First-principles data

Mg2SiGeO6 [R3] was studied in MACE-MPA-0 (machine-learned potential), where its Hill shear modulus equals 104.0 GPa, its Young's modulus (Voigt–Reuss–Hill average) equals 261.4 GPa, its c11 equals 321.3 GPa, its c12 equals 129.3 GPa, its c13 equals 88.71 GPa and its c33 equals 359.7 GPa.
Within MACE-MPA-0 (machine-learned potential), PtCdS2 [P4/mmm] is found to have a c44 of 19.29 GPa, a Poisson's ratio νH in the Hill approximation of 0.374, a longitudinal sound speed in the polycrystalline material of 4.252 km/s, a transverse wave speed cT in a polycrystalline solid of 1.907 km/s and a ΘD (elastic) of 241.9 K.